formula, symmetry, method, result
Ta2BS2, R-3m, r2SCAN+rVV10, density 8.88 g/cm3; cohesive energy per atom 6.90 eV per atom; density of states at the Fermi level 0.265 per eV per atom
Ag3HgVO4, P1, r2SCAN meta-GGA, volume per atom 15.4 Å³/atom